## dimerized Si(100) slab (2×1 reconstruction, one terminal H per dimer atom), band of the bend of SiH bonded to three Si (10 modes per cell) at the reacting site before the step Si-H* + MoCl5 → Si-MoCl4* + HCl, A_cell = 1.2 nm²
rev-vdW-DF2 results
ω_harm (intensity-weighted mean): 595 cm⁻¹

## alpha-cristobalite SiO₂ (101) surface carrying 4.9 × 10¹⁴ single silanols/cm², gain peak (mostly the umbrella of CH3 bonded to In) in the infrared difference spectrum (after less before, reacting groups only, field normal to the surface, 20 cm-1 line width) of the step O-H* + InMe3 → O-InMe2* + CH4, A_cell = 1.6 nm²
r2SCAN+rVV10 results
remark: such values missed their lab check in r2SCAN+rVV10; the product may have lower forms
harmonic frequency: 1190 cm⁻¹